At the vdW-DF-C09 level, the orthorhombic Au4CuGa (010) surface [Cmmm, no. 65] (16.3 Å thick film) shows a density of states N(E) averaged over approximately E_F ± 0.2 eV of 0.268 states/eV per atom.
According to vdW-DF3-opt1, a (0001) film of V4Mo (about 9 Å thick ({111} on the underlying cubic axes), with Ta for the outermost V) has a density of states N(E) averaged over approximately E_F ± 0.2 eV of 1.544 states/eV per atom.
At the HSE06 hybrid DFT level, the (100) surface of Zr2PtSi2 [Immm] (5.7 Å film) shows a density of states N(E) averaged over approximately E_F ± 0.2 eV of 0.507 states/eV per atom.
According to HSE06 hybrid DFT, the hexagonal TaReSi (10-10) surface [P-62m, no. 189] (11.8 Å thick film) has a density of states N(E) averaged over approximately E_F ± 0.2 eV of 0.237 states/eV per atom.
According to WC, the monoclinic AuSn4Sb (010) surface [C2/c, no. 15] (8.7 Å thick film) (remark: doubtful) has a density of states N(E) averaged over approximately E_F ± 0.2 eV of 0.541 states/eV per atom.
At the HSE03+SOC level, the tetragonal ScHf2Si2 (100) surface [P4/mbm, no. 127] (10.5 Å thick film) shows a density of states N(E) averaged over approximately E_F ± 0.2 eV of 0.737 states/eV per atom.
According to GGA-PBEsol, the (10-11) surface of MgPd6Ga8 [R-3] (11.8 Å film) has a density of states N(E) averaged over approximately E_F ± 0.2 eV of 0.305 states/eV per atom.
At the r2SCAN meta-GGA level, the tetragonal TiPd7 (100) surface [I4/mmm, no. 139] (9.7 Å thick film) shows a density of states N(E) averaged over approximately E_F ± 0.2 eV of 0.698 states/eV per atom.